Task: estimate the r²SCAN+rVV10 result for MgZnTeSe in R3m.
Answer: average volume per atom 27.4 Å³/atom

Task: estimate the Boltzmann equation in r²SCAN+rVV10, with Hg's mass set to 112.4 result for ordered HgSnSb1.5P0.5 in C2 (temperature: 300, mass of: Hg, mass: 112.4) (remark: without scattering by electrons; metallic, and in good metals electrons carry most of the heat; the lattice part leaves out scattering by electrons, so may be too high).
Answer: b-direction κph at 300 K from the Peierls–Boltzmann equation at the r²SCAN level, with one element assigned a different atomic mass 1.05 W m⁻¹ K⁻¹ and r²SCAN Boltzmann transport lattice thermal conductivity κ_lat along c at 300 K with an artificial mass for one element 1.01 W m⁻¹ K⁻¹

Q: What does DFT-PBEsol give for a (0 0 1)-oriented CaMg4Zn surface in Pmma?
A: The specific surface energy is 0.74 J/m².

Task: estimate the DFT (r2SCAN) result for Co7Pt3 in C2/m.
Answer: middle principal plasma frequency normalised by the highest 0.97, fraction of incident solar radiation absorbed by a flat surface 29 %, luminous transmittance in daylight (10 nm film) 19 %, −ε′/ε″ (633 nm) 0.48, 633 nm reflectivity 67 % and difference in reflectivity between polarization directions at a wavelength of 633 nm 2 points

Q: What does hybrid DFT (HSE06) give for ScCrO3 in R3c?
A: The computed energy band gap is 4.62 eV.

Q: What does r²SCAN+DMFT at 600 K with a fixed double counting, paramagnetic, with an assumed rate for phonons give for Fe6Ga5 in C2/m?
A: The electrical resistivity ρ of the paramagnetic phase at 600 K from DMFT is 172 μΩ cm and the paramagnetic-state thermoelectric power at 600 K from dynamical mean-field theory is -5 μV/K.

Q: What does derived from AMSET without the carriers' screening of phonons (r²SCAN's bands fitted to HSE06's, with spin-orbit coupling), and from the phonons' Boltzmann equation (r²SCAN+rVV10) give for Bi2SeS2 in R-3m?
A: The ZT_max (n-type, T = 600 K, κph scaled from 300 K) is 0.182.

Task: estimate the DFT (r2SCAN) result for LiSrTl4 in Cmcm.
Answer: degree of current spin polarization (negative when minority-spin dominated) 0.00 %, smallest principal plasma frequency 3.80 eV, ωp (maximum over directions) 5.31 eV, resistivity scaling figure of merit ρ0 × λ 18.9 10⁻¹⁶ Ω m², ρ0λ along the optimal transport axis 15.0 10⁻¹⁶ Ω m² and product of bulk resistivity and mean free path along the least favourable axis 24.4 10⁻¹⁶ Ω m²